Calculated properties

Within RPBE on rescaled PBEsol geometries, a suspended 0.98 nm diameter [110]-oriented nanowire of Pt [Fm-3m, No. 225] (14 atoms in one repeat length) (remark: this method missed its lab check on elements' work functions) is found to have a work function of 5.35 eV.

Cl-covered cubic TaN(100) at a coverage of 2.6 Cl atoms/nm², starting from the clean surface (lateral cell area of 0.77 nm²) was studied in r²SCAN+rVV10 (remark: the starting surface has a lower form), where its work function Φ equals 4.95 eV and its work function change relative to the unmodified surface equals 1.83 eV.

Within rev-vdW-DF2, an adlayer of NH on Si/Ti-terminated Ti5Si3(0001) (1.44 nm² cell) (remark: the program warned about an electronic state) is found to have a work function at a coverage of 0.7 per nm² of 4.32 eV and a work function at a coverage of 2.8 per nm² of 3.69 eV.

Within r²SCAN+rVV10, pseudomorphic Au on Fe(100) (2 monolayers) is found to have a work function Φ of 5.17 eV, a shortest distance between the first layer and substrate Fe atoms of 2.70 Å, a Bader atomic charge averaged over the first layer of -0.31 e, a layer-resolved Hirshfeld spin moment per atom of the top layer, absolute value of 0.01 Bohr magnetons and a top-layer d-band center, ε<sub>d</sub> − E<sub>F</sub> of -3.58 eV.

an adlayer of Me-amd on Ru(0001) (1.59 nm² cell, Me-amd: N,N'-dimethylacetamidinate) was studied in rev-vdW-DF2, where its work function at a coverage of 2.5 per nm² equals 2.81 eV, its mean Bader charge per adsorbate at 2.5 per nm² equals -0.46 e, its work function at a coverage of 3.1 per nm² equals 2.63 eV, its mean Bader charge per adsorbate at 3.1 per nm² equals -0.48 e, its work function at a coverage of 3.8 per nm² equals 2.38 eV and its mean Bader charge per adsorbate at 3.8 per nm² equals -0.50 e.

Within RPBE on rescaled PBEsol geometries, a freestanding 1.2-nm-thick (110)-oriented thin film of CoAl [Pm-3m, No. 221] (number of atomic layers N = 6) (remark: this method missed its lab check on elements' work functions) is found to have a work function of 4.73 eV.

Within r²SCAN+rVV10, one Mg atom on free-standing pristine graphene (where it lands, in a periodic sheet of 72 atoms) is found to have an adatom-side work function of 4.33 eV.

A freestanding 1.23-nm-thick (111)-oriented thin film of CoSi<sub>2</sub> [Fm-3m, No. 225] (12 atomic layers thick, Si surface and Co subsurface layers on each side, 0.77 Å apart before relaxation) was studied in PBEsol on rescaled r²SCAN geometries (remark: this method missed its lab check on elements' work functions), where its work function equals 5.07 eV.

an adlayer of atomic I on N/Ti-terminated TiN(100) (1.07 nm² cell) was studied in rev-vdW-DF2, where its work function at a coverage of 3.7 per nm² equals 5.60 eV, its mean Bader charge per adsorbate at 3.7 per nm² equals -0.47 e, its work function at a coverage of 4.7 per nm² equals 5.57 eV, its mean Bader charge per adsorbate at 4.7 per nm² equals -0.42 e, its work function at a coverage of 5.6 per nm² equals 5.56 eV and its mean Bader charge per adsorbate at 5.6 per nm² equals -0.39 e.

initially bare NiSi(010), in the setting Pnma, whose b is the shortest axis, after adsorbing 3.5 I per nm² (1.13 nm² cell) was studied in r²SCAN+rVV10 (remark: a rebuilt layer, which a real surface needn't reach; the starting surface has a lower form), where its work function Φ equals 4.64 eV and its work function change relative to the unmodified surface equals -0.15 eV.

Within r²SCAN+rVV10, Ta lattice-matched in-plane to an Rh(111) substrate (3 ML) (remark: the slab's magnetism may be an artefact) is found to have a work function Φ of 5.62 eV, a shortest distance between the first layer and substrate Rh atoms of 2.73 Å, a Bader atomic charge averaged over the first layer of 0.40 e, a layer-resolved Hirshfeld spin moment per atom of the top layer, absolute value of 0.00 Bohr magnetons and a top-layer d-band center, ε<sub>d</sub> − E<sub>F</sub> of 0.98 eV.

Within PBEsol on rescaled r²SCAN geometries, a free-standing 1.84 nm diameter [100] nanowire of RhAl [Pm-3m] (60 atoms per repeat, as Al30Rh30) (remark: this method missed its lab check on elements' work functions) is found to have a work function of 4.25 eV.

A freestanding 1.07-nm-thick (111)-oriented thin film of NiAl [Pm-3m, No. 221] (thickness 13 atomic layers, two Al-terminated surfaces, plus an ordered top-side H adlayer, areal density 7.1 at./nm²) was studied in RPBE on rescaled r²SCAN geometries (remark: this method missed its lab check on elements' work functions), where its (Φ<sub>top</sub> + Φ<sub>bottom</sub>)/2 equals 4.00 eV.

Within r²SCAN+rVV10, a single Cs adatom on freestanding graphene with a trivacancy (V3) (adsorption site, 69-atom periodic sheet) is found to have an adatom-side work function of 3.01 eV.

A suspended 0.44 nm diameter [010]-oriented nanowire of TiSi<sub>2</sub> [Fddd, No. 70] (bulk lattice parameters ordered a < b < c, periodic unit Ti<sub>3</sub>Si<sub>6</sub> with 9 atoms) was studied in DFT-r2SCAN (remark: this method missed its lab check on elements' work functions; partly reconstructed from the ideal cut; magnetic here, unlike the bulk, perhaps spuriously; counted from a Fermi level inside its gap), where its work function equals 4.47 eV.

Within rev-vdW-DF2, adsorbed NH<sub>3</sub> on the Al-terminated (001) surface of θ-CuAl<sub>2</sub> (simulation cell of 1.46 nm² in the surface plane) is found to have a work function at a coverage of 0.7 per nm² of 3.50 eV, a mean Bader charge per adsorbate at 0.7 per nm² of -0.08 e, a work function at a coverage of 2.7 per nm² of 2.48 eV, a mean Bader charge per adsorbate at 2.7 per nm² of -0.14 e, a work function at a coverage of 4.1 per nm² of 2.33 eV and a mean Bader charge per adsorbate at 4.1 per nm² of -0.19 e.